{"compound": "Ir2GaAl", "space_group": "P4/mmm", "method": "vdW-DF-cx", "remark": "without LO-TO splitting", "ω_max(Γ) [cm-1]": 370}
{"compound": "SrAl2TiO6", "space_group": "R-3", "method": "DFT-PBEsol", "remark": "without LO-TO splitting", "ω_max(Γ) [cm-1]": 661}